Simulation summary

We ran r2SCAN+rVV10 on a shorted metal-ferroelectric-metal structure of Pca2_1 Hf0.5Zr0.5O2(001) with O-terminated RuO2(100) as top and bottom electrodes (8 cation planes thick, ordered alloy, rutile RuO2 strained to fit the film, abrupt single-domain model, polarization counted from cubic fluorite, with 1/2 N added for each outermost cation at its top interface, polarized away from the top interface, at the interface that the polarization points toward) (remark: not checked against measurements; the film reconstructed here) and found that its Zr(film)–Ru(electrode) contacts per unit interface area is 7.6 per nm², its minimum d(Zr–Ru) across the interface (film Zr, electrode Ru) is 2.95 Å and its average Zr(film)–Ru(electrode) bond length is 3.23 Å.